Relaxed structures from a DFT study of the Zn vacancy at the perfect basal screw dislocation in ZnO (P63mc)

They can include metastable forms and reference structures, such as a clean host or a free molecule. Learned potentials proposed many of the starting structures, and made any amorphous part.

The defect in the dipole's cell (O288Zn287, net moment 2 μB), relaxed in r2SCAN:
575
Lattice="16.8602 -15.5683 1.6174 16.7856 15.5684 -1.618 0 0 12.941" pbc="T T T"
O 23.573 7.465 -0.667
Zn 10.481 8.084 -0.665
O 12.349 7.475 -0.472
Zn 21.717 8.103 -0.475
O 21.715 10.084 -0.464
Zn 12.351 10.672 -0.486
O 21.708 4.9 -0.384
Zn 12.358 5.499 -0.401
O 17.963 7.491 -0.383
Zn 16.093 8.107 -0.382
O 16.091 10.084 -0.386
Zn 17.961 10.705 -0.377
O 16.103 4.887 -0.304
Zn 17.97 5.516 -0.295
O 17.953 12.681 -0.297
Zn 16.083 13.298 -0.29
O 12.338 2.279 -0.187
Zn 21.691 2.928 -0.221
O 17.966 2.296 -0.132
Zn 16.099 2.914 -0.128
O 16.143 -0.296 0.128
O 21.691 -0.31 0.121
Zn 18.013 0.327 0.121
Zn 12.386 0.318 0.194
Zn 23.526 0.347 0.205
O 3.928 2.288 0.212
Zn 30.074 2.891 0.238
Zn 16.136 -2.269 0.295
O 12.389 -2.908 0.384
Zn 21.753 -2.28 0.363
O 10.542 -0.303 0.414
O 26.306 2.223 0.408
Zn 7.712 2.863 0.46
Zn 23.616 -4.882 0.625
O 23.6 -2.92 0.553
Zn 10.532 -2.268 0.586
O 7.713 4.84 0.585
O 10.528 -5.506 0.69
Zn 26.377 5.434 0.665
O 27.345 -5.505 0.921
Zn 6.794 -4.858 0.976
O 6.786 -2.877 1.015
Zn 27.344 -2.313 0.995
O 27.427 -0.408 0.96
O 24.525 4.831 1.036
Zn 9.548 5.473 1.001
O 9.545 7.451 0.955
Zn 24.522 8.082 0.952
O 20.771 7.489 1.142
Zn 13.287 8.098 1.149
O 13.288 10.073 1.138
O 29.211 -2.928 1.239
Zn 4.923 -2.272 1.228
Zn 24.542 2.837 1.153
O 13.3 4.879 1.217
Zn 20.781 5.513 1.243
O 15.156 7.484 1.235
Zn 18.905 8.109 1.235
O 18.903 10.086 1.239
Zn 15.151 10.702 1.234
Zn 20.773 10.701 1.155
Zn 6.78 0.351 1.292
O 9.487 2.244 1.251
O 18.912 4.891 1.318
Zn 15.165 5.508 1.313
O 15.143 12.678 1.326
Zn 18.897 13.299 1.321
O 4.935 -0.297 1.437
O 20.779 2.287 1.411
Zn 13.288 2.911 1.432
O 32.953 -0.298 1.503
Zn 1.175 0.327 1.504
Zn 29.128 0.298 1.469
O 15.154 2.291 1.487
Zn 18.919 2.916 1.483
O 18.972 -0.288 1.737
Zn 15.199 0.323 1.743
O 15.17 -13.278 1.771
Zn 18.93 -12.648 1.763
O 13.338 -0.305 1.815
O 24.463 -0.345 1.752
Zn 20.851 0.329 1.788
Zn 4.876 2.918 1.831
O 18.945 -10.676 1.926
Zn 15.189 -10.067 1.941
O 15.197 -2.895 1.913
Zn 18.956 -2.262 1.908
O 29.121 2.251 1.851
O 13.33 -10.706 2.049
Zn 20.811 -10.055 2.003
O 15.196 -8.09 2.009
Zn 18.948 -7.454 2.006
O 18.954 -5.478 1.996
Zn 15.198 -4.871 2.006
O 20.823 -2.877 2.002
Zn 13.328 -2.276 1.998
Zn 9.55 0.332 2.02
O 20.812 -8.082 2.099
Zn 13.324 -7.483 2.108
O 13.334 -5.504 2.109
Zn 20.823 -4.855 2.076
O 6.707 2.251 2.051
Zn 27.219 2.721 2.135
O 24.56 -5.504 2.249
O 9.573 -2.893 2.207
Zn 24.581 -2.225 2.152
Zn 6.762 5.479 2.206
O 9.583 -8.139 2.294
Zn 24.552 -7.483 2.284
Zn 9.587 -4.871 2.303
O 27.314 4.78 2.268
Zn 26.408 -4.871 2.544
O 7.734 -5.502 2.589
O 26.401 -2.892 2.621
Zn 7.742 -2.251 2.639
O 10.504 4.856 2.619
O 23.577 7.457 2.567
Zn 10.482 8.091 2.572
Zn 23.595 5.471 2.654
Zn 12.335 10.718 2.746
O 3.978 -2.889 2.842
O 23.594 2.267 2.816
Zn 12.358 5.5 2.835
O 12.346 7.474 2.764
O 17.963 7.489 2.85
Zn 21.723 8.101 2.758
O 16.094 10.084 2.849
O 21.718 10.081 2.771
Zn 30.134 -2.269 2.859
O 7.792 -0.277 2.868
Zn 10.482 2.895 2.869
O 16.104 4.889 2.93
O 21.723 4.881 2.854
Zn 17.972 5.512 2.934
Zn 16.095 8.108 2.852
Zn 17.963 10.705 2.857
O 17.954 12.682 2.937
Zn 16.085 13.304 2.943
O 12.338 2.279 3.047
Zn 21.751 2.899 3.021
O 2.123 -0.296 3.116
O 30.141 -0.296 3.056
Zn 3.987 0.337 3.062
Zn 32.004 0.329 3.116
O 17.966 2.297 3.096
Zn 16.1 2.917 3.103
Zn 18.02 0.329 3.348
O 17.988 -13.275 3.378
Zn 16.122 -12.65 3.381
O 16.151 -0.296 3.359
O 21.861 -0.263 3.387
Zn 12.385 0.318 3.428
Zn 23.826 0.343 3.443
O 3.929 2.288 3.445
Zn 30.091 2.92 3.439
Zn 18.006 -10.05 3.541
O 18.011 -2.882 3.526
Zn 16.14 -2.27 3.526
O 16.142 -10.68 3.554
O 21.753 -10.679 3.619
O 18.008 -8.076 3.623
Zn 16.138 -7.461 3.621
O 16.145 -5.485 3.622
Zn 18.012 -4.858 3.611
O 12.388 -2.907 3.617
Zn 21.793 -2.23 3.599
O 10.54 -0.304 3.648
Zn 12.356 -10.104 3.66
O 12.381 -8.118 3.719
Zn 21.761 -7.461 3.711
O 21.77 -5.484 3.689
Zn 12.388 -4.881 3.721
Zn 7.712 2.865 3.694
O 23.648 -2.867 3.797
Zn 10.531 -2.268 3.82
O 26.339 2.405 3.835
O 7.713 4.842 3.818
O 23.615 -8.11 3.905
Zn 10.519 -7.491 3.91
O 10.528 -5.51 3.922
Zn 23.629 -4.843 3.861
Zn 26.384 5.438 3.88
O 27.347 -5.501 4.157
Zn 6.797 -4.862 4.208
O 6.786 -2.881 4.248
Zn 27.313 -2.156 4.208
Zn 9.547 5.479 4.235
O 9.542 7.457 4.19
Zn 24.523 8.081 4.185
O 24.525 4.871 4.293
Zn 24.548 2.882 4.446
O 20.771 7.489 4.372
Zn 13.284 8.111 4.377
O 13.283 10.087 4.357
Zn 20.773 10.703 4.387
O 29.171 -2.877 4.464
Zn 4.924 -2.272 4.462
Zn 6.779 0.352 4.527
O 9.486 2.244 4.486
O 13.3 4.879 4.452
Zn 15.163 5.512 4.545
Zn 20.781 5.511 4.465
O 15.152 7.488 4.468
Zn 18.905 8.108 4.466
O 18.903 10.086 4.473
Zn 15.15 10.707 4.464
O 20.773 2.299 4.635
O 18.911 4.896 4.552
O 15.14 12.682 4.556
Zn 18.896 13.301 4.556
O 4.935 -0.297 4.672
O 27.478 -0.296 4.659
O 32.957 -0.292 4.731
Zn 1.18 0.331 4.735
Zn 29.258 0.366 4.711
O 15.153 2.291 4.717
Zn 13.287 2.911 4.665
Zn 18.913 2.921 4.709
O 15.177 -13.272 4.997
Zn 18.932 -12.645 4.993
O 13.337 -0.306 5.047
O 18.987 -0.286 4.957
Zn 15.198 0.322 4.97
Zn 20.868 0.342 4.975
O 15.199 -2.893 5.144
Zn 18.965 -2.259 5.135
O 29.205 2.313 5.101
Zn 4.875 2.92 5.064
O 18.947 -10.673 5.157
Zn 15.2 -10.056 5.167
Zn 20.813 -10.05 5.235
O 15.201 -8.081 5.24
Zn 18.948 -7.452 5.238
O 18.958 -5.476 5.227
Zn 15.201 -4.868 5.237
O 20.835 -2.876 5.21
Zn 13.329 -2.277 5.231
O 24.636 -0.253 5.198
O 13.338 -10.682 5.276
O 20.814 -8.076 5.329
Zn 13.329 -7.472 5.323
O 13.337 -5.495 5.337
Zn 20.827 -4.854 5.3
Zn 9.549 0.332 5.255
O 6.706 2.252 5.285
O 9.573 -2.893 5.44
Zn 24.573 -2.219 5.422
Zn 27.367 2.973 5.361
Zn 6.761 5.481 5.438
O 9.586 -8.132 5.526
Zn 24.553 -7.466 5.518
O 24.562 -5.487 5.483
Zn 9.588 -4.872 5.535
O 27.353 4.929 5.539
O 7.734 -5.501 5.824
Zn 26.413 -4.839 5.767
O 26.407 -2.866 5.839
O 23.572 7.477 5.807
Zn 10.479 8.101 5.803
Zn 7.742 -2.25 5.872
O 10.504 4.857 5.851
Zn 23.581 5.498 5.902
O 12.345 7.481 5.994
Zn 21.713 8.107 5.991
O 21.715 10.087 6.005
Zn 12.344 10.705 5.981
O 3.977 -2.887 6.077
Zn 30.129 -2.259 6.08
O 7.791 -0.276 6.102
Zn 26.363 0.405 6.085
O 23.533 2.281 6.066
Zn 10.482 2.896 6.103
O 21.711 4.904 6.095
Zn 12.356 5.506 6.067
O 17.961 7.493 6.083
Zn 16.092 8.111 6.085
O 16.091 10.087 6.081
Zn 17.961 10.706 6.089
O 16.101 4.89 6.162
Zn 17.968 5.517 6.165
O 17.953 12.682 6.171
Zn 16.081 13.298 6.178
O 30.189 -0.292 6.317
Zn 3.987 0.338 6.296
O 12.337 2.278 6.28
O 17.962 2.297 6.323
Zn 16.096 2.917 6.334
Zn 21.698 2.932 6.26
O 2.121 -0.294 6.352
Zn 32.045 0.333 6.366
O 17.994 -13.272 6.609
Zn 16.128 -12.645 6.609
O 16.149 -0.295 6.587
O 21.761 -0.29 6.63
Zn 18.019 0.328 6.563
O 18.014 -2.883 6.749
Zn 12.384 0.317 6.66
Zn 23.6 0.369 6.749
O 3.93 2.289 6.678
Zn 30.147 2.932 6.715
O 16.143 -10.674 6.786
Zn 18.01 -10.05 6.773
Zn 18.014 -4.858 6.841
Zn 16.141 -2.269 6.756
Zn 21.757 -2.262 6.84
O 21.752 -10.677 6.852
Zn 12.425 -10.042 6.9
O 18.009 -8.075 6.855
Zn 16.139 -7.456 6.856
Zn 21.758 -7.461 6.945
O 16.145 -5.481 6.855
O 21.762 -5.482 6.922
O 12.39 -2.907 6.85
O 10.54 -0.304 6.881
O 26.319 2.271 6.929
Zn 7.712 2.863 6.928
O 12.4 -8.07 6.955
Zn 12.393 -4.883 6.955
O 23.621 -2.869 7.041
O 23.614 -8.107 7.134
Zn 10.524 -7.484 7.139
Zn 23.624 -4.848 7.1
Zn 10.532 -2.27 7.053
O 7.713 4.84 7.05
Zn 26.368 5.514 7.141
O 10.53 -5.5 7.155
O 27.344 -5.489 7.385
Zn 6.794 -4.857 7.438
O 9.543 7.455 7.42
Zn 24.51 8.11 7.426
O 6.785 -2.875 7.482
Zn 27.343 -2.239 7.474
O 24.533 4.871 7.524
Zn 9.547 5.476 7.468
O 20.766 7.5 7.61
Zn 13.285 8.104 7.612
O 13.286 10.08 7.595
Zn 20.771 10.705 7.623
O 29.201 -2.89 7.7
Zn 4.922 -2.27 7.697
O 27.364 -0.284 7.703
O 9.486 2.243 7.72
Zn 24.538 2.892 7.654
O 13.298 4.879 7.683
Zn 20.766 5.526 7.707
O 15.154 7.487 7.702
Zn 18.898 8.114 7.702
O 18.9 10.091 7.708
Zn 15.152 10.703 7.701
Zn 6.779 0.351 7.762
O 18.901 4.9 7.787
Zn 15.162 5.511 7.779
O 15.144 12.678 7.795
Zn 18.894 13.299 7.792
O 4.933 -0.295 7.908
Zn 29.203 0.328 7.925
O 20.747 2.3 7.874
Zn 13.285 2.911 7.898
Zn 18.888 2.927 7.946
O 32.966 -0.299 7.985
Zn 1.187 0.328 7.977
O 15.151 2.291 7.95
O 15.217 -13.271 8.243
Zn 18.931 -12.646 8.228
O 18.94 -0.293 8.196
Zn 15.195 0.321 8.199
Zn 20.801 0.346 8.227
O 13.334 -0.305 8.28
O 29.172 2.29 8.313
Zn 4.873 2.915 8.3
O 18.945 -10.673 8.393
Zn 15.221 -10.049 8.41
O 15.201 -2.891 8.375
Zn 18.942 -2.265 8.374
O 24.61 -0.262 8.411
O 13.357 -10.67 8.523
Zn 20.813 -10.053 8.47
O 15.207 -8.075 8.478
Zn 18.945 -7.456 8.473
O 18.948 -5.48 8.462
Zn 15.205 -4.865 8.473
Zn 20.818 -4.865 8.54
O 20.808 -2.888 8.454
Zn 13.329 -2.277 8.464
Zn 9.55 0.33 8.49
O 6.706 2.253 8.52
Zn 27.321 2.915 8.533
O 20.811 -8.079 8.561
Zn 13.337 -7.46 8.576
O 13.339 -5.485 8.578
O 24.554 -5.497 8.718
O 9.574 -2.888 8.675
Zn 24.563 -2.234 8.659
O 27.333 4.877 8.745
Zn 6.759 5.47 8.672
O 9.58 -8.079 8.769
Zn 24.55 -7.476 8.753
Zn 9.59 -4.867 8.77
Zn 26.405 -4.86 9.009
O 23.569 7.477 9.041
Zn 10.482 8.085 9.037
O 7.731 -5.479 9.061
O 26.392 -2.885 9.086
Zn 7.742 -2.25 9.107
O 10.504 4.854 9.086
Zn 23.575 5.497 9.133
O 12.348 7.472 9.229
Zn 21.711 8.111 9.229
O 21.714 10.091 9.241
Zn 12.344 10.695 9.218
O 3.976 -2.885 9.312
Zn 30.134 -2.269 9.328
O 7.792 -0.275 9.337
Zn 26.348 0.35 9.303
O 23.521 2.272 9.275
Zn 10.483 2.893 9.338
O 21.706 4.905 9.325
Zn 12.358 5.497 9.303
O 17.96 7.495 9.32
Zn 16.09 8.109 9.322
O 16.091 10.085 9.318
Zn 17.961 10.707 9.327
O 16.097 4.89 9.398
Zn 17.962 5.519 9.404
O 17.952 12.683 9.408
Zn 16.081 13.299 9.416
O 30.152 -0.3 9.538
Zn 3.986 0.336 9.536
O 12.34 2.278 9.517
Zn 21.689 2.933 9.489
O 2.121 -0.296 9.595
Zn 32.012 0.325 9.598
O 17.951 2.299 9.564
Zn 16.085 2.918 9.571
O 16.126 -0.298 9.825
Zn 17.989 0.33 9.805
O 18.006 -13.275 9.851
Zn 16.144 -12.646 9.866
O 21.738 -0.295 9.853
Zn 12.387 0.316 9.897
O 3.931 2.288 9.918
Zn 30.112 2.911 9.938
O 16.149 -10.675 10.031
Zn 18.015 -10.05 10.014
O 18.001 -2.888 9.991
Zn 16.131 -2.27 9.996
Zn 23.578 0.364 9.97
O 21.748 -10.681 10.088
Zn 12.403 -10.058 10.136
O 18.01 -8.077 10.093
Zn 16.14 -7.458 10.099
O 16.14 -5.483 10.095
Zn 18.01 -4.863 10.08
O 12.392 -2.9 10.088
Zn 21.742 -2.268 10.075
O 10.541 -0.302 10.118
O 26.304 2.251 10.122
O 12.392 -8.083 10.191
Zn 21.755 -7.47 10.181
O 21.754 -5.493 10.159
Zn 12.396 -4.874 10.196
Zn 7.712 2.862 10.164
Zn 23.615 -4.858 10.335
O 23.602 -2.881 10.27
Zn 10.532 -2.268 10.29
O 7.712 4.84 10.288
O 23.61 -8.12 10.366
Zn 10.528 -7.464 10.387
O 10.532 -5.486 10.395
Zn 26.369 5.487 10.361
O 27.348 -5.507 10.619
Zn 6.792 -4.85 10.681
O 6.785 -2.87 10.72
Zn 27.336 -2.262 10.721
O 24.529 4.858 10.747
Zn 9.548 5.47 10.704
O 9.545 7.449 10.658
Zn 24.514 8.1 10.66
O 20.766 7.499 10.846
Zn 13.288 8.093 10.848
O 13.29 10.068 10.83
O 29.198 -2.901 10.944
Zn 4.921 -2.27 10.934
O 27.346 -0.304 10.879
Zn 24.53 2.879 10.865
O 13.299 4.878 10.922
Zn 20.767 5.524 10.943
O 15.158 7.483 10.94
Zn 18.898 8.113 10.94
O 18.9 10.09 10.944
Zn 15.152 10.701 10.937
Zn 20.771 10.703 10.862
Zn 6.781 0.35 10.998
O 9.487 2.244 10.956
O 18.9 4.901 11.022
Zn 15.164 5.507 11.02
O 15.143 12.676 11.031
Zn 18.895 13.299 11.028
O 4.935 -0.295 11.145
O 20.742 2.3 11.105
Zn 13.287 2.909 11.138
O 32.948 -0.297 11.219
Zn 1.172 0.327 11.213
Zn 29.177 0.309 11.161
O 15.154 2.292 11.194
Zn 18.884 2.928 11.182
O 18.918 -0.298 11.427
Zn 15.198 0.322 11.448
Zn 20.772 0.345 11.448
O 15.193 -13.276 11.475
Zn 18.933 -12.647 11.474
O 13.335 -0.304 11.522
O 29.153 2.271 11.543
Zn 4.876 2.916 11.538
O 18.945 -10.675 11.635
Zn 15.205 -10.058 11.647
O 15.198 -2.893 11.619
Zn 18.937 -2.27 11.61
O 24.593 -0.28 11.599
Zn 20.812 -10.056 11.708
O 15.202 -8.083 11.715
Zn 18.944 -7.459 11.713
O 18.943 -5.484 11.701
Zn 15.202 -4.868 11.713
O 20.8 -2.898 11.69
Zn 13.328 -2.275 11.706
Zn 9.551 0.331 11.726
O 13.342 -10.688 11.752
O 20.81 -8.083 11.8
Zn 13.332 -7.47 11.814
O 13.337 -5.494 11.816
Zn 20.815 -4.873 11.777
O 6.708 2.252 11.757
Zn 27.298 2.89 11.758
O 24.547 -5.522 11.946
O 9.574 -2.888 11.913
Zn 24.549 -2.252 11.891
Zn 6.76 5.471 11.911
O 9.581 -8.101 11.998
Zn 24.548 -7.496 11.985
Zn 9.588 -4.866 12.012
O 27.325 4.855 11.967
Zn 26.397 -4.892 12.239
O 7.731 -5.487 12.296
O 26.373 -2.925 12.312
Zn 7.743 -2.249 12.345
O 10.505 4.855 12.324
Zn 23.584 5.482 12.367
O 3.977 -2.887 12.549
Zn 26.301 0.329 12.525
O 23.52 2.262 12.489
Zn 30.133 -2.271 12.569
O 7.793 -0.275 12.574
Zn 10.483 2.894 12.575
O 2.12 -0.296 12.825
O 30.142 -0.302 12.776
Zn 3.985 0.336 12.77
Zn 31.999 0.325 12.837
O 17.989 -13.276 13.087
Zn 16.122 -12.652 13.099
O 18.007 -2.885 13.238
O 16.139 -10.681 13.267
O 21.751 -10.681 13.326
Zn 18.004 -10.053 13.251
O 18.007 -8.079 13.332
Zn 16.136 -7.463 13.335
O 16.142 -5.487 13.332
Zn 18.01 -4.861 13.32
Zn 12.394 -10.078 13.371
O 12.388 -8.1 13.426
Zn 21.754 -7.474 13.419
O 21.748 -5.498 13.398
Zn 12.391 -4.883 13.432
O 23.612 -8.117 13.61
Zn 10.521 -7.489 13.625
